| Compound | Space group | Case | Theory | Remark | Result |
|---|---|---|---|---|---|
| the gas-phase protolysis Mo(CH3O)2Cl2 + CH3OH → Mo(CH3O)3Cl + HCl | - | - | ωB97M-V//ωB97X-D3(BJ) | this method missed its lab check on transition metals' reaction enthalpies | heat of reaction ΔH at 298 K 21.2 kJ/mol; Gibbs free energy change for the reaction at 100 °C and 1 bar 31.1 kJ/mol; Gibbs free energy change for the reaction at 200 °C and 1 bar 34.2 kJ/mol; Gibbs free energy change for the reaction at 300 °C and 1 bar 37.1 kJ/mol; Gibbs free energy change for the reaction at 400 °C and 1 bar 40.1 kJ/mol |
| Zn-for-Ni substitution at the (011) twin interface in MnP-type NiSi | - | 0.66 nm² per solute atom | r2SCAN | not checked against measurements | Rice-Wang embrittlement energy per solute atom, signed negative for embrittlers and positive for cohesion enhancers, solute at its lowest-energy site on either fracture surface -0.67 eV; change in ideal work of separation per area, solute in its most stable free-surface site on either side -0.16 J/m²; solute segregation energy to the free surface of NiSi, substitutional bulk reference, most favourable site on either fracture surface (negative favours segregation) -1.26 eV |
| bond-breaking step CH3CH2I* → CH2CH2I* + hydrogen adatom on ruthenium (0001) with a preadsorbed CH2CHCH2 density of 2.9 nm⁻² | - | 1.02 nm² surface supercell | RPBE//rev-vdW-DF2 | any barrier to entering the layer is left out | TS energy vs. gas-phase reactant 1.55 eV |
| hafnium nitride (HfN) | Fm-3m | interstitial iridium atom | RPBE on r2SCAN geometries | not checked against measurements; it pushes an atom of N off its site | solution energy of Ir relative to bulk Ir 8.41 eV |
| restructured model of amorphous Si3N4 containing NH2 and NH | - | one impact of a neutral 25 eV O atom, 0° off-normal, 0 K slab, initial line of flight 1.12 Å from N (z = 4.2 Å) and 0.41 Å from Si (z = 5.2 Å), depth z positive into the slab from the outermost host atom | r2SCAN molecular dynamics | one trajectory, not a mean; a learned potential made the glass | kinetic energy of the substrate at t = 22.2 fs 0.12 eV; kinetic energy of the substrate at t = 25.7 fs 0.28 eV; kinetic energy of the substrate at t = 31.1 fs 6.45 eV; kinetic energy of the substrate at t = 37 fs 13.03 eV; kinetic energy of the substrate at t = 65.2 fs 7.29 eV; kinetic energy of the substrate at t = 123.9 fs 8.50 eV |
| aqueous cleavage of the Si-Si bond of SiH(OH)-SiH2 in the ring SiH(OH)(SiH2)5 (a cluster model of amorphous silicon) by F⁻ | - | 3 additional explicit H₂O, etchant at 1 mol L⁻¹, associative reaction path | ωB97M-V/SMD//B3LYP-D4 | this method missed its lab check | electronic energy of the pre-reaction complex with respect to the separated reactants -50.6 kJ/mol; ΔE_elec of TS1 (Si-F formation) vs. separated reactants -35.0 kJ/mol; ΔE_elec of the first intermediate (adduct) vs. separated reactants -44.8 kJ/mol; electronic energy of the bond-cleaved second intermediate (new substituent at the center) measured from the reactants at infinite separation -28.8 kJ/mol; electronic energy change from the separated reactants to transition state 3 (hydrogen transfer) -18.6 kJ/mol; relative electronic energy of the product complex (separated reactants set to zero) -118.0 kJ/mol |
| pentatitanium trisilicide (Ti5Si3) | P6_3/mcm | added Ti atom, on a Si site, having kicked out the Si atom | r2SCAN + defect scattering theory | not checked against measurements; only the initial slope, as a whole at.% may add far less; less reliable, as a host atom has left its site | isotropic average of the dilute-limit defect resistivity per at.% 119 μΩ cm per at.%; Δρ_0,a/c in the dilute limit 151 μΩ cm per at.%; residual resistivity increase per at.% of defects along [001], dilute limit 54.8 μΩ cm per at.% |
| amorphous In2O3 (a-In2O3) | - | O atom (neighbours In at 2.07 Å (which has 5 O), In at 2.12 Å (6 O), In at 2.15 Å (6 O); 2.21 Å from the defect) at an O vacancy (charge +2; the missing O was bonded to 3 In; nearest metals In at 2.0 Å, In at 2.1 Å, In at 2.2 Å, In at 3.4 Å and In at 3.6 Å) | r2SCAN with a full core hole | such values missed their lab check; a learned potential made the glass | O K-edge XAS onset shift vs. the same atom in the defect-free structure -0.11 eV; E_centroid(with defect) − E_centroid(without defect) for the same atom's O K-edge absorption -0.17 eV |
| As-doped γ-InSe (space group R3m), 3.12% As on the Se sublattice, 5.3×10²⁰ cm⁻³ | - | 3D bulk layered phase, charge-neutral ordered dopants, site bonded to 3 In, lower half of its layer along z, undoped r2SCAN+rVV10 cell, 3m dopant site, no spin-orbit | HSE06 on r2SCAN+rVV10 geometries | not checked against measurements; another form is close in energy, and other methods may prefer it | dopant-induced energy shift of the lowest-lying state split from the valence-band edge -0.520 eV; spectral weight in the lowest-energy level arising from valence band edge splitting 11 %; shift of the second-lowest VBM sublevel (doped − undoped) 0.204 eV; spectral weight of the second-lowest VBM-derived level 87 % |
| CoCl2(10-14) with an extra CoCl2 formula unit | - | reaction Co(DME)* + 2 Cl* → CoCl2(DME)(g) (DME = 1,2-dimethoxyethane) at the added Co atom (originally bonded to 4 Cl), surface unit cell of 1.49 nm² | RPBE//r2SCAN+rVV10 | not checked against measurements; its electronic state is in doubt | desorption energy of the volatile etch product -0.04 eV |
| Ir(111) with a quarter monolayer of O adsorbed at fcc hollows in a (2×2) pattern | - | Cl atom (bonded to Nb; Cl-Nb 2.34 Å) of intact adsorbed NbCl5, coverage 0.98 × 10¹⁴ cm⁻² | RPBE ΔSCF on r2SCAN+rVV10 geometries | not checked against measurements; partly dissociated, with a bond stretched by over 18%; at best metastable, as a reacted form is lower; a bond of the surface opens | ΔE_B(Cl 2p3/2) + Φ(adsorbate-free surface), relative to the average over 5 Cl bonded to Nb in gaseous NbCl5 -2.86 eV |
| Si(100)-(2×1) surface made up of H–Si–Si–OH dimers with all OH groups on one side of the row | - | band of the Si-O stretch of OH bonded to Si (one mode per cell) at the reacting site after the step O-H* + MoO2Cl2 → O-MoO2Cl* + HCl, 1.2 nm² supercell | rev-vdW-DF2 | the product may have lower forms | ω_harm 773 cm-1 |